Calculated properties

(3NH₂ + NH₃)/AlN(0001) with one adsorbate on each top-layer Al, surface N atom (bonded to 2 H and Al, and to Al of the adsorbate; donating 2 H bonds to N; 0.1 Å above the adsorbate-free surface's top heavy atom) beside intact adsorbed AlMe2(OiPr), adsorbed at a surface density of 1.00 × 10¹⁴ per cm²; HSE06 ΔSCF on r²SCAN+rVV10 geometries (remark: its lab check passed, but had no case like this; the slab has an unscreened polarization field; the slab's own field lowers the top's lines by roughly 0.55 eV against the substrate's); BE(N 1s) relative to E_vac of the surface prior to adsorption (single-line experimental calibration): 402.03 eV; N 1s binding energy shift relative to the substrate peak: 1.27 eV
bare Cu(111), reaction Ru(EtCp)2 → Ru(EtCp)* + EtCp* (Ru(EtCp)2 = bis(ethylcyclopentadienyl)ruthenium), 0.88 nm² cell; RPBE//r²SCAN+rVV10 (remark: not checked against measurements); ΔE, separated reactants → adsorbed products: 2.35 eV
2H-tungsten disulfide, W-site Sn; r²SCAN+rVV10 with HSE06 band edges (remark: a lower state may be missing); upper limit of the stable charge-state range: 0.00 e
amorphous SiO₂ surface with 4.1 OH groups per nm², band of the bend of OH bonded to Si (mixed with the Si-O stretch of OH bonded to Si; motion of the slab's own bonds; the 2nd highest in wavenumber of 4 such; one mode per cell) at the reacting site before the step O-H* + SiMe3(NMe2) → O-SiMe2(NMe2)* + CH4, in-plane cell area of 1.5 nm²; r²SCAN+rVV10 (remark: not checked against measurements; one small patch, and a learned potential made the glass); IIR per cell (E ⊥ surface): 1.9 km/mol
carbon-depositing step CC(C)O* → CCO* + C* on the (321) face of molybdenum; harmonic transition-state theory on optB88-vdW//rev-vdW-DF2 (remark: the same calculation in rev-vdW-DF2 missed its lab check on barriers); log10 of the forward rate constant in s⁻¹ at 200 °C: 3.2; log10 of the forward rate constant in s⁻¹ at 300 °C: 5.0; log10 of the forward rate constant in s⁻¹ at 400 °C: 6.3; log10(k_rev/s⁻¹) at 300 °C, per site at unit coverages: 1.3
Pca2_1 Hf₀.₅Zr₀.₅O₂ (110) slab in vacuum (8 cation layers), P ∥ c, alternating Hf/Zr planes, 3 H₂O(ads)/37 Å² on each face; one-shot HSE06 on r²SCAN+rVV10 orbitals and geometries (remark: not checked against measurements; sensitive to the arrangement of H; the k-mesh can miss a band edge); ionization energy averaged over both surfaces: 6.64 eV; Eea averaged over the two sides: 0.68 eV; calculated electronic band gap (counting any surface states): 5.96 eV
monoclinic hafnia, Hf-site Sn, charge +1, spin 1/2, about C1 symmetry, nucleus: Hf with 7 O at 2.04 to 2.24 Å, 2.24 Å from the atom with the most spin; PBEsol on HSE06 geometries; N↑ − N↓ in the atom's Voronoi cell: -0.008 electrons
dissociation of RhCl(CO)₂ into Rh(CO)₂ and Cl in the gas phase; CCSD(T)//ωB97X-D3(BJ) (remark: not checked against measurements); BDE at 0 K: 3.74 eV
trinickel aluminide (Ni₃Al) (Pm-3m), B at a vacancy trap on the Al sublattice, B coordinated by 8 Ni; DFT-r2SCAN (remark: run without spin, though r2SCAN would give the crystal moments; rough, from a coarse k-mesh); relaxation volume: -4.6 Å3
an isolated pair of neutral Si atoms, lowest electronic state found, classical scattering by the repulsive part of the potential, by centre-of-mass energy; scalar-relativistic ωB97M-V (remark: not checked against measurements); MTCS at 100 eV: 2.73 Å²; MTCS at 300 eV: 1.46 Å²; MTCS at 1000 eV: 0.677 Å²; MTCS at 3000 eV: 0.268 Å²
Nd-doped anatase TiO₂ with 2 Nd substituting for Ti and 1 oxygen vacancy per 12 formula units, stress-free P1 structure, lowest-energy arrangement identified, parent anatase axes, a ≤ b; DFT-PBEsol (remark: not checked against measurements; the anatase cell is partly reconstructed; includes local shifts around the defects); mean polar off-centring of titanium along the a axis: 0.027 Å; mean Ti polar displacement ⟨ub⟩: 0.035 Å; average polar displacement of Ti along c: 0.016 Å; ionic polarisation using formal charges: 13.4 μC/cm²
P at the Σ7 (321)[-111] STGB of bcc W, Γ = 1/0.94 atoms/nm²; RPBE (remark: only its sign in r2SCAN was checked against measurements); Rice-Wang strengthening energy per solute atom (positive = strengthening, negative = embrittling), solute in its most stable site on either fracture surface: -1.33 eV
a parallel bilayer of InSe in AbbA BccB stacking, under a vertical pressure of 4 GPa, sites lettered from the bottom, anions in capitals; DFT (LDA) (remark: not checked against measurements); valence band maximum with respect to the top-surface vacuum level: -5.608 eV; conduction band minimum relative to the top vacuum level: -4.713 eV
amorphous In-Ga-O with In:Ga = 1:5, Ga atom (neighbours O at 1.94, 1.96, 1.99 and 1.99 Å; H at 1.60 Å; nearest metal Ga at 2.96 Å; 1.6 Å from the defect) at interstitial H (charge -1; as H on metal; nearest metals Ga at 1.6 Å, In at 2.5 Å, Ga at 3.0 Å, Ga at 3.2 Å and Ga at 3.5 Å); HSE06 on r²SCAN geometries (remark: such values missed their lab check; a learned potential made the glass; usually not the lowest form at this charge; the sign means little, as η is near 1); ⁷¹Ga NMR quadrupolar coupling parameter C_Q: -29.2 MHz; quadrupolar asymmetry parameter ηQ: 0.98
Al₃Ir (P6₃/mmc), interstitial Ir; DFT-r2SCAN (remark: this method missed its lab check on diffusion in compounds; a lower path may exist; may depend on the cell's size; may not be converged with the cell's size; the crystal distorts easily, so it may depend on the cell); in-plane migration energy Em (⊥ c): 1.03 eV; activation energy for migration along [001]: 2.35 eV; c-direction migration barrier Em (reference: lowest metastable intermediate on the path): 1.94 eV
Si(100)-(2×1), with one F on each dimer atom, etch step F2(g) → F (on a further Ge and a further Si) + F (on a further Si), with the surface's Ge-Si parted (the first reaction of F2 near the Si-Ge back bond of (*Ge)SiF3; once the site has reacted with 2 F2; Ge in place of three of the site's Si neighbours), 1.18 nm² cell; rev-vdW-DF2//r²SCAN+rVV10 (remark: r2SCAN+rVV10 missed its lab check on barriers; a lower path may exist; another bond may react more easily; the saddle may be that of another motion); activation barrier relative to the adsorbed state: 0.16 eV; ΔETS (relative to the separated reactants): 0.06 eV; transition-state energy relative to the final state, ETS − EFS: 5.75 eV; largest cumulative energy rise between any state and a later one on the reaction pathway: 0.16 eV